Simulation summary

r²SCAN gives Rb<sub>2</sub>K<sub>2</sub>BeAsP in R3m a length of lattice vector a of 5.696 Å, a c of 26.51 Å, a density ρ of 2.435 g/cm3, an average nearest-neighbour interatomic distance of 2.837 Å, a shortest P–neighbor distance in the first coordination shell of 1.980 Å and a distance from phosphorus to the furthest atom in its first coordination sphere of 1.980 Å.
HSE gives In<sub>3</sub>BAs<sub>3</sub>Sb in Pmm2 an isotropic aggregate V<sub>S</sub> of 2.231 km/s and a θ<sub>D</sub> from the mean sound velocity of 252.1 K.
GGA-PBEsol predicts that BaMgB2O5 in C2 (under biaxial strain of +1% in the (100) plane, other dimensions fixed) has a computed min. direct gap of 4.657 eV.
r²SCAN predicts that MgTi<sub>3</sub>N in Pm-3m has a DOS within ~0.2 eV of E<sub>F</sub> of 0.607 states/eV per atom, a G<sub>Hill</sub> of 82.96 GPa, a Young's modulus (Voigt–Reuss–Hill average) of 209.9 GPa, a C<sub>11</sub> of 251.0 GPa, a C<sub>12</sub> of 97.84 GPa and a C<sub>44</sub> of 87.51 GPa.